Calculated properties

Formula & Symmetry & Case & Functional & Result \\
\hline
Mg$_2$InVO$_6$ & No. 146 & neutral vanadium on the In site, 40-atom supercell, referenced to the pure elements & DFT-r2SCAN & E$_f$ -2.56 eV \\
Nb$_2$MoSi$_2$ & No. 127 & Ta substituting for Mo (Ta$_{Mo}$), 1/6 substitution & DFT-r2SCAN & a-axis lattice constant 6.608 angstrom; c-axis length 3.527 angstrom; average bond length at the dopant site (4 nearest neighbors) 2.632 angstrom; per-atom volume change ΔV/V$_0$ 0.508 % \\